DFT results

Ba2Bi6Zn [C2/m] was studied in r2SCAN+rVV10, where its ε″ (interband, 3 eV) equals 10 and its ε″ (interband, 5 eV) equals 5.6.

Within r2SCAN meta-GGA, PtRhSr2 [Amm2] is found to have an ε″ (interband, 3 eV) of 11 and an ε″ (interband, 5 eV) of 5.3.

Within r2SCAN meta-GGA, Pd6GaAl [P4/mmm] is found to have an ε″ (interband, 0.5 eV) of 53, an ε″ (interband, 0.75 eV) of 28, an ε″ (interband, 1 eV) of 23, an ε″ (interband, 1.25 eV) of 26, an ε″ (interband, 1.5 eV) of 24 and an ε″ (interband, 2 eV) of 33.

MAX-phase InNZr2 was studied in r2SCAN meta-GGA, where its ε″ (interband, 0.5 eV) equals 26, its ε″ (interband, 0.75 eV) equals 29, its ε″ (interband, 1 eV) equals 28, its ε″ (interband, 1.25 eV) equals 27, its ε″ (interband, 1.5 eV) equals 24 and its ε″ (interband, 2 eV) equals 24.

Within r2SCAN meta-GGA, IrNi2Sn4 [C2/m] is found to have an ε″ (interband, 0.5 eV) of 53, an ε″ (interband, 0.75 eV) of 30, an ε″ (interband, 1 eV) of 24, an ε″ (interband, 1.25 eV) of 21, an ε″ (interband, 1.5 eV) of 19 and an ε″ (interband, 2 eV) of 20.

Within r2SCAN meta-GGA, GaHf [Cmcm] is found to have an ε″ (interband, 0.5 eV) of 19, an ε″ (interband, 0.75 eV) of 26, an ε″ (interband, 1 eV) of 25, an ε″ (interband, 1.25 eV) of 20, an ε″ (interband, 1.5 eV) of 18 and an ε″ (interband, 2 eV) of 15.

Within r2SCAN meta-GGA, Sc2NiPtGa4 [Amm2] is found to have an ε″ (interband, 0.5 eV) of 42, an ε″ (interband, 0.75 eV) of 25, an ε″ (interband, 1 eV) of 23, an ε″ (interband, 1.25 eV) of 25, an ε″ (interband, 1.5 eV) of 26 and an ε″ (interband, 2 eV) of 20.

Within r2SCAN meta-GGA, Pt2Cu2Au3 [P-1] is found to have an ε″ (interband, 0.5 eV) of 65, an ε″ (interband, 0.75 eV) of 38, an ε″ (interband, 1 eV) of 34, an ε″ (interband, 1.25 eV) of 30, an ε″ (interband, 1.5 eV) of 26 and an ε″ (interband, 2 eV) of 18.

Within r2SCAN meta-GGA, AuLaYZn [F-43m] is found to have an ε″ (interband, 3 eV) of 7.4 and an ε″ (interband, 5 eV) of 7.4.

InRhTb [P-62m] was studied in r2SCAN meta-GGA, where its ε″ (interband, 3 eV) equals 15 and its ε″ (interband, 5 eV) equals 7.6.

Within r2SCAN meta-GGA, Al12Pd7Sr2 [P-6] is found to have an ε″ (interband, 0.5 eV) of 78, an ε″ (interband, 0.75 eV) of 43, an ε″ (interband, 1 eV) of 34, an ε″ (interband, 1.25 eV) of 27, an ε″ (interband, 1.5 eV) of 25 and an ε″ (interband, 2 eV) of 18.

AsLuSe [Pnma] was studied in r2SCAN meta-GGA, where its ε″ (interband, 0.5 eV) equals 27, its ε″ (interband, 0.75 eV) equals 29, its ε″ (interband, 1 eV) equals 20, its ε″ (interband, 1.25 eV) equals 27, its ε″ (interband, 1.5 eV) equals 22 and its ε″ (interband, 2 eV) equals 13.

Within r2SCAN meta-GGA, B2Ir5Mg2Zn [P4/mbm] is found to have an ε″ (interband, 0.5 eV) of 37, an ε″ (interband, 0.75 eV) of 30, an ε″ (interband, 1 eV) of 21, an ε″ (interband, 1.25 eV) of 17, an ε″ (interband, 1.5 eV) of 16 and an ε″ (interband, 2 eV) of 11.

Ag2Al3HfNiZr2 [Amm2] was studied in r2SCAN meta-GGA, where its ε″ (interband, 3 eV) equals 15 and its ε″ (interband, 5 eV) equals 9.1.

Within r2SCAN meta-GGA, AlCa2Ge3Pt4 [P-4m2] is found to have an ε″ (interband, 3 eV) of 6.7 and an ε″ (interband, 5 eV) of 6.8.

Within r2SCAN meta-GGA, Rh2Sr5Zn5 [C2/m] is found to have an ε″ (interband, 0.5 eV) of 65, an ε″ (interband, 0.75 eV) of 43, an ε″ (interband, 1 eV) of 29, an ε″ (interband, 1.25 eV) of 21, an ε″ (interband, 1.5 eV) of 16 and an ε″ (interband, 2 eV) of 12.